amorphous Si3N4 with 4.3 NH2 and 4.3 NH per nm², reaction Mo(CO)6 → Mo(CO)5* + CO at a full inhibitor layer of butanoic acid (bound by nPrCOOH + NH2* → C4H7O2* + NH3; 4.3 per nm²), less one molecule per cell,, 1.16 nm² cell by r²SCAN+rVV10 (remark: an unconfirmed saddle; one patch of a glass that a learned potential made; the slab has a lower form) -> Bader partial charge on the reacting N atom in the transition-state structure -1.91 e, Bader partial charge on the reacting Mo atom in the transition-state structure 1.44 e, Bader partial charge on the reacting C atom in the transition-state structure 1.13 e